Formula & Space group & Case & Method & Remark & Magnetic moment [μB per atom] \\
\hline
trigonal F$_6$GaNiTl & #149 & (11$\bar{2}$0) facet, film 7.8 angstroms in thickness & DFT (PBEsol) & - & 0.22 \\
tetragonal AgBiNi$_6$ & #123 & - & r²SCAN+rVV10 & doubtful & 0.28 \\